Calculated properties

In2Cr2F7 (space group Cmmm) was studied in r2SCAN+U, where its logarithmic derivative of the magnetic moment with respect to volume equals 0.04.
Within r²SCAN, hexagonal Al2 Sc1 (space group P63/mmc) is found to have a spectral reflectance R(λ) at 450 nm of 54 %, a spectral reflectance R(λ) at 550 nm of 62 %, a spectral reflectance R(λ) at 633 nm of 62 % and a spectral reflectance R(λ) at 650 nm of 61 %.
monoclinic Cl6 K1 Ti2 (space group C2/m) was studied in r2SCAN+U+rVV10, where its average Bader volume of K equals 21.6 Å^3, its average Bader volume of Ti equals 10.4 Å^3 and its average Bader volume of Cl equals 31.2 Å^3.
orthorhombic Co2 In1 La2 (space group Cmmm) was studied in r²SCAN, where its heat of formation equals -0.2 eV/atom.
triclinic Cl6 K2 Mn1 Sn1 (space group P-1) was studied in r2SCAN+U+rVV10, where its E_hull equals 40 meV/atom, its ρ_calc equals 2.79 g/cm3 and its ΔE_f with SOC equals -1.719 eV/atom.
Within r²SCAN, orthorhombic Cu1 S1 Sc3 (space group Cmcm) is found to have a scandium 3d density of states at the Fermi energy per eV per scandium atom of 0.76, a copper 3d density of states at the Fermi energy per eV per copper atom of 0.075 and a sulfur 3p density of states at the Fermi energy per eV per sulfur atom of 0.032.
tetragonal Ba1 In2 Mg2 (space group P4/mmm) was studied in r²SCAN, where its mean Bader effective charge Q_B of Ba equals 1.22 e, its mean Bader effective charge Q_B of Mg equals 1.21 e and its mean Bader effective charge Q_B of In equals -1.82 e.
Within r²SCAN, orthorhombic Fe1 Ir4 Ru1 (space group Pmmm) is found to have an elastic tensor component C11 of 624 GPa, an elastic tensor component C12 of 226 GPa, an elastic tensor component C13 of 133 GPa, an elastic tensor component C22 of 508 GPa, an elastic tensor component C23 of 232 GPa and an elastic tensor component C33 of 594 GPa.
orthorhombic Ni1 Sr1 (space group Cmcm) was studied in r²SCAN, where its real part of the dielectric function at 633 nm equals 1.0 and its ε″(633 nm) equals 15.
Within r²SCAN, monoclinic O8 Sc1 Se2 V1 (space group P21/c) is found to have a m_e* (DOS) of 15 mₑ, an effective density of states for electrons at T = 300 K of 1.4e+21 cm^-3, a splitting between the lowest and second-lowest conduction bands of 0.00 eV, a hole effective mass of 3.0 mₑ, a density-of-states mass m_d* for holes of 3.1 mₑ and a 300 K effective density of valence-band states N_V of 1.4e+20 cm^-3.
tetragonal Ag2 Ba1 Bi1 P1 (space group P4/nmm) was studied in r2SCAN+rVV10, where its D(E_F) equals 0.24 per eV per atom.
Within r²SCAN, cubic CmRe2O8 (space group Fm-3m) is found to have a total magnetic moment of 6.49 μB per formula unit, a μ_0M of 0.34 T and a spin polarization of the density of states at the Fermi level of -52 %.